First-principles data

DFT-PBEsol run on CdBr2, two-dimensional (2D) nanosheet finished: CBM depth below vacuum = 4.0 eV
DFT-PBEsol run on GeSb2Te4, two-dimensional (2D) nanosheet (remark: doubtful) finished: CBM depth below vacuum = 4.2 eV
HSE06@PBE run on WSeTe, sheet, -1.2% biaxial strain in its plane finished: CBM depth below vacuum = 3.1 eV
DFT (LDA) run on PbF4, sheet finished: CBM depth below vacuum = 7.9 eV